Calculated properties

## a free-standing (011) film of 8 cation layers cut from polar orthorhombic (Pca21) HfO2, polar axis c, with 2 × (O replaced by 2 F) on each face per 37 Å² cell
one-shot HSE06 on r²SCAN+rVV10 orbitals and geometries results
remark: not checked against measurements; the bare film is only metastable
change in ionization potential relative to the bare film (from the bulk VBM, averaged over both surfaces): 3.42 eV

## MgZnO2 (Pmc21) with Al on 3.12% of the Mg sites (6.6×10²⁰ cm⁻³), ordered alloy, periodic array of neutral dopants, at the undoped r2SCAN lattice, no spin-orbit coupling
DFT-r2SCAN results
remark: the same calculation in HSE06 missed its lab check
E_F − E_V: 3.363 eV
blue shift of the absorption edge: 0.712 eV
optical effective mass of the conduction electrons: 0.440 mₑ
intraband plasma frequency: 1.44 eV

## otherwise clean GaAs(110), reaction C2H5* + H* → C2H6(g) (recombinative desorption) at two top atoms that face each other across a trough (Ga-C2H5 and As-H), 1.35 nm² cell
r²SCAN+rVV10 results
net Bader charge of the reacting Ga atom at the saddle point: 0.82 e
net Bader charge of the reacting As atom at the saddle point: -0.62 e
net Bader charge of the reacting H atom at the saddle point: 0.13 e
net Bader charge of the reacting C atom at the saddle point: -0.42 e

## α-quartz SiO2 (P3221), C on O's site next to Sn on Si's site, in its lowest form at each charge
DFT-HSE06 results
remark: the supercell may bias an open shell's anisotropy; not checked against measurements
shift of the defect formation energy on -1.5% hydrostatic volume change, q = -1, Fermi level pinned at the valence band maximum: 76 meV
shift of the defect formation energy on +1.5% hydrostatic volume change, q = -1, Fermi level pinned at the valence band maximum: -74 meV
change in defect formation energy at -2% biaxial strain in the (001) plane for charge state -1, with the Fermi level at the VBM: 195 meV
change in defect formation energy at +2% biaxial strain in the (001) plane for charge state -1, with the Fermi level at the VBM: -194 meV
change in defect formation energy at -1% strain under uniaxial stress along [100] for charge state -1, most favorable orientation, Fermi level at the VBM: 19 meV
change in defect formation energy at +1% strain under uniaxial stress along [100] for charge state -1, most favorable orientation, Fermi level at the VBM: -88 meV

## aqueous hydrolysis of the Si-N bond of SiF3-N(SiH3)2 (Si3N4 cluster model) assisted by F⁻, 3 additional explicit water molecules, 1 M etchant, associative mechanism, second alternative to the lowest pathway found
r²SCAN-D4/SMD//B3LYP-D4 results
remark: this method missed its lab check; rough, as a constrained structure stands in for a saddle; ωB97M-V's Si-N barriers are far below those from measured etch rates
Gibbs free energy of activation ΔG‡ at 25 °C for the greatest climb from the reactants or any previously reached minimum: 36.2 kJ/mol

## aluminum arsenide (F-43m), pure shear stress on the (001) plane in the [110] direction
DFT-PBEsol results
shear force per unit deformed area at 35% shear strain: 9.87 GPa

## (111) face of Si with one Si–H bond per top-layer atom, ordered monolayer of the alkene C8H7F9 (Si-H* + R-CH=CH2 → Si-CH2CH2R*, R = 1H,1H,2H,2H-perfluorohexyl), 2.23 molecules/nm², 2 per cell
rev-vdW-DF2 results
remark: this kind of calculation missed its lab check
film thickness from the topmost atom of the uncoated substrate to the topmost atom of the monolayer, ignoring hydrogen: 8.1 Å

## ZB indium phosphide, Sn–vacancy complex (Sn_In–V_P), charge +1, spin 1/2, about Cs symmetry, nucleus: In with 4 P at 2.55 to 2.57 Å, 7.27 Å from the atom with the most spin, mean of 2 alike
PBEsol on HSE06 geometries results
remark: this charge is never the stable one; the isotropic part lacks core polarization
isotropic part of the ¹¹⁵In hyperfine interaction: 95.1 MHz
anisotropic ¹¹⁵In hyperfine interaction constant b (A∥ = a + 2b): 4.38 MHz

## Ni(dmap) adsorbed on Al-terminated NiAl(100), dmap: 1-dimethylamino-2-propoxide
rev-vdW-DF2 results
remark: this method missed its lab check
E_form (ref. Ni(s), CH4(g), H2O(g), NH3(g), H2(g)): 1.44 eV

## amorphous InGaZnO4 of low density (5.53 g/cm³), O atom (of those within 4 Å) whose 1s level changes most at interstitial H (charge -1)
LAK ΔSCF on r²SCAN geometries results
remark: not checked against measurements; a learned potential made the glass; without the cell's charged background, about 0.2 eV higher per unit of positive charge; some sites include a lasting rearrangement of the glass; most sites probably have a lower form
average O 1s chemical shift from the mean oxygen binding energy in the defect-free film (32 sites): -0.43 eV
ΔBE(O 1s) relative to the O mean in the defect-free film (min of 32 sites): -1.12 eV
highest of 32 site-resolved oxygen 1s binding-energy shifts, with the oxygen mean in the defect-free film taken as zero: 0.17 eV

## elementary step N2H4* → NH2NH* + H* on C6H6-covered Mo(110) with 1.7 preadsorbed C6H6 per nm², supercell area of 1.75 nm²
r²SCAN+rVV10//rev-vdW-DF2 results
remark: the same calculation in rev-vdW-DF2 missed its lab check on clean surfaces' barriers; any barrier to entering the layer is left out
TS energy vs. gas-phase reactant: -0.98 eV

## La on Ti's site in amorphous TiSi, mean over sites
RPBE on r²SCAN geometries results
remark: not checked against measurements; a learned potential made the glass; some hops differ from the host atom's; sites were chosen for an easy hop of the host's atom
solute–vacancy binding energy for an adjacent Ti vacancy (positive = attraction): 0.85 eV

## ligand-exchange pathway from Ru(CH3)F4 + Al(CH3)3 to Ru(CH3)2F3 + Al(CH3)2F in the gas phase
PBE0-D3(BJ) on a saddle from the learned potential OrbMol-v2 results
remark: not checked against measurements; DFT didn't confirm this saddle
transition-state electronic energy relative to the separated reactants (quartet path): -115.6 kJ/mol

## cation-deficient rocksalt Zn0.67Mg0.33O with 4.17% Ge and 4.17% compensating vacancies on the cation sublattice, relaxed lattice parameters and positions (zero stress), one Zn28Mg16Ge2O48 SQS, no configurational averaging
r²SCAN+rVV10 results
remark: this method missed its lab check
E − E_wz: -43.7 meV per formula unit

## amorphous mixed oxide of indium, gallium and zinc in the atomic proportions 2:3:1, Ga atom (bonded to 4 O at 1.85 to 1.95 Å), defect-free, melt-quenched sample 7
r²SCAN with semicore states results
remark: such values missed their lab check; a learned potential made the glass
⁷¹Ga quadrupole coupling constant (C_Q): -27.1 MHz

## a shorted capacitor of wurtzite Al0.67Sc0.33N (0001) between Pd(001) electrodes, 8 cation planes thick, ordered alloy with zigzag chains of the rarer cation, fcc Pd strained to fit the film, abrupt single-domain model
PBEsol on r²SCAN+rVV10 geometries results
remark: the same calculation in HSE06 missed its lab check; the electrode is strained by up to 6.7%; an electrode reconstructed
electron Schottky barrier height with polarization pointing away from the interface: 1.69 eV
Φ_n (P pointing toward the interface): 1.19 eV
hole SBH at the interface on the tail side of the polarization vector: 0.95 eV
hole injection barrier at the electrode to which the polarization points: 1.45 eV